Calculated properties

one molybdenum atom on an unsupported, defect-free monolayer of 1H-WS2
functional: HSE06+rVV10 on r2SCAN+rVV10 geometries
remark: the same calculation in r2SCAN+rVV10 missed its lab check; a lower state that displaces an atom of the sheet isn't counted
E_b at the lowest-energy site, relative to the free atom (positive = bound): 0.79 eV

isolated N atom on suspended monolayer h-BN with one B monovacancy
functional: RPBE-D3(0) on r2SCAN+rVV10 geometries
remark: barely checked against measurements
E_b (most stable site, vs. free atom, positive when bound): 8.37 eV
energy relative to ½ N2 (at its deepest site): -3.33 eV
energy relative to an adatom on the pristine sheet (at its deepest site): -7.95 eV

Fe single atom + V_S(top) + V_S(bottom), same column, in free-standing 1H-NbS2 monolayer
functional: rev-vdW-DF2
remark: the same calculation in r2SCAN+rVV10 missed its lab check
E_b at the lowest-energy site, relative to the free atom (positive = bound): 4.70 eV
saddle-point energy for passing through, measured from the free-atom limit: -3.06 eV
energy relative to bulk Fe at its deepest site: 0.34 eV
transition-state energy for passing through the sheet, relative to bulk Fe: 1.97 eV
energy of the lowest-energy site referenced to the adatom on the pristine sheet: 0.01 eV
energy change from an adatom on the pristine sheet to the transition state for crossing the sheet: 1.65 eV

1T-HfS2 monolayer, free-standing, with one top-side S point vacancy and one W atom
functional: RPBE on r2SCAN+rVV10 geometries
remark: the same calculation in r2SCAN+rVV10 missed its lab check
E_b at the lowest-energy site, relative to the free atom (positive = bound): 4.31 eV
saddle-point energy for passing through, measured from the free-atom limit: -2.18 eV
energy of the lowest-energy site referenced to the adatom on the pristine sheet: -0.24 eV
energy change from an adatom on the pristine sheet to the transition state for crossing the sheet: 1.89 eV

single Ta atom on freestanding 1T-ZrS2 monolayer with two S vacancies at nearest sites on opposite faces
functional: RPBE on r2SCAN+rVV10 geometries
remark: the same calculation in r2SCAN+rVV10 missed its lab check; includes a lasting relaxation of the sheet; the empty opening is metastable; a lower state that displaces an atom of the sheet isn't counted
E_b at the lowest-energy site, relative to the free atom (positive = bound): 5.56 eV
energy of the lowest-energy site referenced to the adatom on the pristine sheet: -0.23 eV

one Cr atom on free-standing monolayer 1H-WSe2 with a vacancy of one W and three of its Se neighbours (cut from the upper face)
functional: r2SCAN+rVV10
remark: this method missed its lab check
E_b at the lowest-energy site, relative to the free atom (positive = bound): 4.20 eV
saddle-point energy for passing through, measured from the free-atom limit: -4.06 eV
energy relative to bulk Cr at its deepest site: -0.45 eV
transition-state energy for passing through the sheet, relative to bulk Cr: -0.31 eV
energy of the lowest-energy site referenced to the adatom on the pristine sheet: -3.32 eV
energy change from an adatom on the pristine sheet to the transition state for crossing the sheet: -3.17 eV

one Mn atom on free-standing monolayer h-BN with a single B vacancy, at 2% biaxial tension
functional: r2SCAN+rVV10
remark: this method missed its lab check
E_b at the lowest-energy site, relative to the free atom (positive = bound): 8.17 eV
saddle-point energy for passing through, measured from the free-atom limit: -7.70 eV
energy relative to bulk Mn at its deepest site: -4.72 eV
transition-state energy for passing through the sheet, relative to bulk Mn: -4.25 eV

one Ir atom on free-standing monolayer 1H-WSe2 with a vacancy of one W and three of its Se neighbours (cut from the upper face)
functional: HSE06+rVV10 on r2SCAN+rVV10 geometries
remark: the same calculation in r2SCAN+rVV10 missed its lab check
E_b at the lowest-energy site, relative to the free atom (positive = bound): 7.79 eV
saddle-point energy for passing through, measured from the free-atom limit: -7.56 eV
energy of the lowest-energy site referenced to the adatom on the pristine sheet: -5.28 eV
energy change from an adatom on the pristine sheet to the transition state for crossing the sheet: -5.06 eV

copper (Cu) (No. 225), pair of Cl atoms, each substituting for Cu,, 4.85 Å pair in a 108-site cell, parent sites 4.37 Å apart, 2 host atoms common to both first shells
functional: RPBE on rescaled r2SCAN geometries
remark: the same calculation in r2SCAN missed its lab check on indium's pairs in Cu and Ag; the interaction reaches far, so further shells and periodic images may matter
binding energy of the complex (positive if association is favoured): -0.068 eV

one Ca atom on free-standing graphene with a divacancy rebuilt as three pentagons and three heptagons
functional: r2SCAN+rVV10
remark: this method missed its lab check
E_b at the lowest-energy site, relative to the free atom (positive = bound): 3.37 eV
saddle-point energy for passing through, measured from the free-atom limit: 5.15 eV
energy relative to bulk Ca at its deepest site: -1.13 eV
transition-state energy for passing through the sheet, relative to bulk Ca: 7.38 eV
energy of the lowest-energy site referenced to the adatom on the pristine sheet: -2.18 eV
energy change from an adatom on the pristine sheet to the transition state for crossing the sheet: 6.34 eV

one Ni atom on freestanding single-layer h-BN with an isolated N monovacancy
functional: HSE06+rVV10 on r2SCAN+rVV10 geometries
remark: the same calculation in r2SCAN+rVV10 missed its lab check
E_b at the lowest-energy site, relative to the free atom (positive = bound): 4.08 eV
saddle-point energy for passing through, measured from the free-atom limit: -1.31 eV
energy of the lowest-energy site referenced to the adatom on the pristine sheet: -3.85 eV
energy change from an adatom on the pristine sheet to the transition state for crossing the sheet: -1.08 eV

one Au atom on free-standing pristine monolayer GaS
functional: rev-vdW-DF2 on r2SCAN+rVV10 geometries
remark: the same calculation in r2SCAN+rVV10 missed its lab check
E_b at the lowest-energy site, relative to the free atom (positive = bound): 1.30 eV
saddle-point energy for passing through, measured from the free-atom limit: 0.39 eV

1T-PtSe2 monolayer, free-standing, with one top-side Se point vacancy and one Bi atom
functional: HSE06+rVV10 on r2SCAN+rVV10 geometries
remark: the same calculation in r2SCAN+rVV10 missed its lab check; may not be converged
E_b at the lowest-energy site, relative to the free atom (positive = bound): 3.90 eV
saddle-point energy for passing through, measured from the free-atom limit: -0.42 eV
energy of the lowest-energy site referenced to the adatom on the pristine sheet: -2.87 eV
energy change from an adatom on the pristine sheet to the transition state for crossing the sheet: 0.60 eV

one W atom on free-standing monolayer h-BN with a single B vacancy whose 3 rim atoms are replaced by O
functional: RPBE on r2SCAN+rVV10 geometries
remark: the same calculation in r2SCAN+rVV10 missed its lab check; a lower state that displaces an atom of the sheet isn't counted
E_b at the lowest-energy site, relative to the free atom (positive = bound): -0.18 eV
energy of the lowest-energy site referenced to the adatom on the pristine sheet: 0.06 eV

one Cs atom on free-standing pristine monolayer 1H-MoTe2
functional: rev-vdW-DF2 on r2SCAN+rVV10 geometries
remark: the same calculation in r2SCAN+rVV10 missed its lab check
E_b at the lowest-energy site, relative to the free atom (positive = bound): 1.42 eV
saddle-point energy for passing through, measured from the free-atom limit: 5.77 eV

one Al atom on free-standing monolayer 1H-TaS2 with one S vacancy in the upper face
functional: rev-vdW-DF2
remark: the same calculation in r2SCAN+rVV10 missed its lab check
E_b at the lowest-energy site, relative to the free atom (positive = bound): 3.28 eV
saddle-point energy for passing through, measured from the free-atom limit: -0.29 eV
energy relative to bulk Al at its deepest site: 0.06 eV
transition-state energy for passing through the sheet, relative to bulk Al: 3.05 eV
energy of the lowest-energy site referenced to the adatom on the pristine sheet: 0.15 eV
energy change from an adatom on the pristine sheet to the transition state for crossing the sheet: 3.14 eV

one W atom on free-standing monolayer 1H-WS2 with a vacancy of one W and all its six S neighbours
functional: r2SCAN+rVV10
remark: this method missed its lab check; includes a lasting relaxation of the sheet; the empty opening is metastable
E_b at the lowest-energy site, relative to the free atom (positive = bound): 8.68 eV
saddle-point energy for passing through, measured from the free-atom limit: -8.26 eV
energy relative to bulk W at its deepest site: -0.32 eV
transition-state energy for passing through the sheet, relative to bulk W: 0.10 eV
energy of the lowest-energy site referenced to the adatom on the pristine sheet: -7.26 eV
energy change from an adatom on the pristine sheet to the transition state for crossing the sheet: -6.83 eV

one nickel atom on an unsupported 1H-MoSe2 monolayer with two neighbouring columns of selenium removed
functional: HSE06+rVV10 on r2SCAN+rVV10 geometries
remark: the same calculation in r2SCAN+rVV10 missed its lab check
E_b at the lowest-energy site, relative to the free atom (positive = bound): 3.54 eV
saddle-point energy for passing through, measured from the free-atom limit: -3.06 eV
energy of the lowest-energy site referenced to the adatom on the pristine sheet: -1.56 eV
energy change from an adatom on the pristine sheet to the transition state for crossing the sheet: -1.08 eV

Mo adatom on a free-standing 1H-MoS2 monolayer with a nearest-neighbour S divacancy in the top layer
functional: HSE06+rVV10 on r2SCAN+rVV10 geometries
remark: the same calculation in r2SCAN+rVV10 missed its lab check
E_b at the lowest-energy site, relative to the free atom (positive = bound): 4.23 eV
saddle-point energy for passing through, measured from the free-atom limit: -1.63 eV
energy of the lowest-energy site referenced to the adatom on the pristine sheet: -3.02 eV
energy change from an adatom on the pristine sheet to the transition state for crossing the sheet: -0.42 eV

single Ta atom on free-standing pristine h-BN monolayer
functional: r2SCAN+rVV10
remark: this method missed its lab check
E_b at the lowest-energy site, relative to the free atom (positive = bound): 0.80 eV
saddle-point energy for passing through, measured from the free-atom limit: 3.06 eV
energy relative to bulk Ta at its deepest site: 7.50 eV
transition-state energy for passing through the sheet, relative to bulk Ta: 11.37 eV

1T-HfSe2 monolayer, free-standing, with one top-side Se point vacancy and one Sb atom
functional: RPBE on r2SCAN+rVV10 geometries
remark: the same calculation in r2SCAN+rVV10 missed its lab check; may not be converged
E_b at the lowest-energy site, relative to the free atom (positive = bound): 2.37 eV
saddle-point energy for passing through, measured from the free-atom limit: 1.14 eV
energy of the lowest-energy site referenced to the adatom on the pristine sheet: -2.33 eV
energy change from an adatom on the pristine sheet to the transition state for crossing the sheet: 1.17 eV

one indium atom on a free-standing graphene sheet with a single carbon vacancy
functional: RPBE on r2SCAN+rVV10 geometries
remark: the same calculation in r2SCAN+rVV10 missed its lab check
E_b at the lowest-energy site, relative to the free atom (positive = bound): 2.18 eV
saddle-point energy for passing through, measured from the free-atom limit: 2.41 eV
energy of the lowest-energy site referenced to the adatom on the pristine sheet: -1.82 eV
energy change from an adatom on the pristine sheet to the transition state for crossing the sheet: 2.78 eV

aluminum (Al) (No. 225), Mn_Al-H_i pair, supercell of 108 sites, pair distance 3.35 Å, 2 shared host neighbours, H with 4 neighbouring Al
functional: PBEsol on rescaled r2SCAN geometries
remark: not checked against measurements; takes r2SCAN's k-mesh correction, which is too large for this functional
binding energy of the complex (positive if association is favoured): 0.035 eV

one scandium atom on an unsupported, defect-free monolayer of 1T-PtSe2
functional: RPBE on r2SCAN+rVV10 geometries
remark: the same calculation in r2SCAN+rVV10 missed its lab check
E_b at the lowest-energy site, relative to the free atom (positive = bound): 5.10 eV